DFT results

formula; symmetry; case; theory; remark; result
rutile TiO2; -; (101) film strained 50% of the way to the lattice of SnO2, space group P1, the ideal rutile cell's axes, single domain at 0 K and fixed strain; r²SCAN+rVV10 with PBEsol's Born charges and ε∞; "this method missed its lab check; its symmetry isn't settled; undoped rutile TiO2 comes out much too soft"; "average static dielectric constant 254; out-of-plane ε(0) 235; static εr (E ∥ a) 190; static εr along b 172; static permittivity parallel to the c axis 400"
the reaction 2 RuCl2(CO)3(g) + 13/3 SiH3N(CH3)2(g) → Ru2Si3(s) + 4/3 SiHCl3(g) + 13/3 CH3NCH2(g) + 6 CO(g) + 8 H2(g); -; -; r²SCAN+rVV10//rev-vdW-DF2; this method missed its lab check, putting depositions too far uphill; "electronic contribution to the reaction energy 4.89 eV; reaction free energy at 200 °C with each gas at 1 bar -4.43 eV; reaction free energy at 300 °C with each gas at 1 bar -6.10 eV; reaction free energy at 400 °C with each gas at 1 bar -7.77 eV"
N2 adsorbed on α-cristobalite SiO2(101) with a mixed termination of 2.4 trimethylsiloxy and 2.4 OH nm⁻²; -; undissociated, 0.61 molecules/nm²; HSE06-D3//r²SCAN+rVV10; "not checked against measurements; one of several forms of this termination"; adsorption energy (negative if bound) -0.21 eV
low-density a-InGaZnO4 model with ρ = 5.53 g·cm⁻³; -; "In atom (neighbours O at 2.09, 2.10, 2.20, 2.20, 2.20 and 2.49 Å; nearest metal Ga at 3.12 Å), quenched, defect-free, sample ID 1"; DFT-r2SCAN; "not checked against measurements; a learned potential made the glass"; initial-state In 1s binding energy relative to the average for indium in the defect-free film -0.14 eV
solid Cu(C11H19O2)(C8H18Si2) (C11H19O2 has SMILES CC(C)CC(=O)C=C([O-])C(C)(C)C, C8H18Si2 has SMILES C[Si](C)(C)C#C[Si](C)(C)C); -; crystal of discrete molecules packed in P21/c, 4 f.u. in the primitive cell; r²SCAN+rVV10//rev-vdW-DF2; "the same calculation in rev-vdW-DF2 missed its lab check on differences between like compounds; melting and decomposition are ignored; a very soft mode may overstate the entropy and pressure"; "log10 vapour pressure (Pa) at 25 °C -4.2; log10 vapour pressure (Pa) at 75 °C -0.7; log10 vapour pressure (Pa) at 125 °C 2.0; log10 vapour pressure (Pa) at 175 °C 4.1; subl. temp. (VP = 1 mmHg) 401 K"
beta-Si3N4; -; carbon interstitial, charge +1, spin 1/2, about C1 symmetry, nucleus: N with 1 C at 1.36 Å and 2 Si at 1.72 Å, 1.36 Å from the atom with the most spin; DFT-HSE06; -; "¹⁴N isotropic hyperfine coupling constant -3.05 MHz; ¹⁴N anisotropic hyperfine constant b (A∥ = a + 2b) 3.70 MHz; quadrupolar coupling constant CQ for nitrogen-14 -3.56 MHz; EFG asymmetry parameter η 0.33; integrated spin magnetization in the atom's Voronoi volume 0.053 electrons; s-orbital spin population in the atom's PAW sphere -0.001 electrons"
gaseous cyclo[C(CH3)(SiCl3)CHCHCHCH]; -; 10 Pa in 100 Pa N2; unimolecular rate theory on ωB97M(2)//PBE0-D3(BJ); "the same calculation in ωB97M-V missed its lab check on main-group rates; faster routes may be missing"; "log10 of the upper limit to the total single-step unimolecular decomposition rate in s⁻¹ at 100 °C -22.7; log10 of the upper limit to the total single-step unimolecular decomposition rate in s⁻¹ at 200 °C -13.6; log10 of the upper limit to the total single-step unimolecular decomposition rate in s⁻¹ at 300 °C -7.6; log10 of the upper limit to the total single-step unimolecular decomposition rate in s⁻¹ at 400 °C -3.5; temperature at which the maximum estimate of the total one-step unimolecular dissociation rate reaches 0.01 s⁻¹ 445 °C"
free-standing HfO2 slab (parent phase: monoclinic P21/c, orientation: (111), cation layers: 5); -; oxygen replaced with nitrogen on both faces, 1 × (3 out, 2 in) per face per 49 Å² cell; PBEsol on r²SCAN+rVV10 geometries; not checked against measurements; "surface energy σ (mean of both faces, relative to the crystal and free NH3 and H2O at 0 K) 3.02 J m-2; energy with respect to the bulk monoclinic (P21/c) phase and isolated NH3 and H2O molecules at 0 K 915.1 meV per cation; net energy cost per swap of 3 O in the bare film for 2 N, supplied by NH3 with loss of H2O (negative if downhill) 4.901 eV; magnitude of the vacuum potential step across the slab 0.00 eV"
ZrIrSn; P-62c; r2SCAN structure; PBEsol + Boltzmann transport with a constant mean free path; "the same calculation in r2SCAN missed its lab check; so anisotropic that a polycrystal's value can lie far from the mean"; "Hall carrier concentration nH at 295 K (from the magnitude of the mean RH) 0.571 ×10²² cm⁻³; Hall mobility at 295 K normalized to a 1 nm mean free path 3.00 cm²/Vs"
HBr on clean Ru(0001); -; undissociated, 0.99 molecules/nm²; rev-vdW-DF2; "the same calculation in r2SCAN+rVV10 missed its lab check; at best metastable, as a reacted form is lower in r2SCAN+rVV10"; adsorption energy (negative if bound) -0.49 eV
H-covered Si(001) with 2×1 reconstruction, in which the first atom is dimerized with one C atom; -; reaction H* + H* → H2(g) (recombinative desorption) at neighbouring atoms of two dimers in one row (Si-H and Si-H), periodic surface cell, 2.36 nm²; transition-state theory on RPBE//r²SCAN+rVV10; r2SCAN+rVV10 missed its lab check on barriers; "log k (base 10, s⁻¹), 400 °C -1.8; log k (base 10, s⁻¹), 600 °C 1.9; log k (base 10, s⁻¹), 800 °C 4.2; log k (base 10, s⁻¹), 1000 °C 5.8"
Si-O bond-breaking step in wet etching of low-k OSG (modeled by the Si(CH3)2(OH)-OSiH3 cluster) by HF plus H3O⁺ in water; -; explicit solvation by 3 extra waters, 1 molar etchant in preassociated form, direct channel, not via an adduct; r²SCAN-D4/SMD//B3LYP-D4; this method missed its lab check; "relative Gibbs energy of the pre-reactive complex (25 °C, separated reactants as zero) 21.1 kJ mol⁻¹; ΔG(25 °C) for separated reactants → TS (Si–O cleavage with Si–F formation and 3 H transfers) 79.8 kJ mol⁻¹; Gibbs free energy of the product complex relative to the separated reactants at 25 °C 10.9 kJ mol⁻¹"
pair of neutral O and Co atoms in vacuum; -; positive sign corresponds to δ+ on Co, lowest electronic state obtained; scalar-relativistic r²SCAN; -; "dipole moment with the atoms 0.125 Å apart -0.95 D; dipole moment with the atoms 0.15 Å apart 0.08 D; dipole moment with the atoms 0.2 Å apart 1.23 D; dipole moment with the atoms 0.25 Å apart 1.15 D; dipole moment with the atoms 0.3 Å apart 0.67 D; dipole moment with the atoms 0.35 Å apart 0.01 D"
hydroxylated (-111) surface of monoclinic ZrO2, with 4.5 bridging OH groups per nm²; -; "reaction C6H11O* + H2 → C6H12O + H* at a full inhibitor layer of 3-hexyne (bound by hexyne + H* → C6H11*; 3.0 per nm²), simulation cell cross-section 1.33 nm²"; rev-vdW-DF2//r²SCAN+rVV10; r2SCAN+rVV10 missed its lab check on layers' densities and losses; "ΔE_rxn (separated reactants → adsorbed products) 1.13 eV; overall energy change of reaction from isolated reactants to isolated products 1.92 eV; product desorption energy 0.79 eV"
CH2NH2* → CH2* + NH2* on Al/Ni-terminated NiAl(110); -; -; harmonic transition-state theory on optB88-vdW//rev-vdW-DF2; the same calculation in rev-vdW-DF2 missed its lab check on barriers; "log10 k_fwd (s⁻¹) at 200 °C 2.5; log10 k_fwd (s⁻¹) at 300 °C 4.4; log10 k_fwd (s⁻¹) at 400 °C 5.8; log10 kb (s⁻¹ per site, unit coverages) at 300 °C 3.8"
the gas-phase reaction Al(CH3CH(CH3)O)(CH3)2 + SiF(OH)(OSiH3)2 → Al(OSiF(OSiH3)2)(CH3CH(CH3)O)(CH3) + CH4; -; "second reactant: a molecular model of a silanol beside a fluoride; surface modeled: silica"; ωB97X-D3(BJ); -; "Al–C bond distance (reacting bond, first reactant) 1.95 angstrom; Mayer bond index for the Al-C bond that reacts in the first reactant 1.08; q_Hirshfeld(Al) in the first reactant 0.61 e; reacting H-O bond distance in reactant 2 0.96 angstrom; H–O Mayer bond order in the second reactant (reacting bond) 0.93"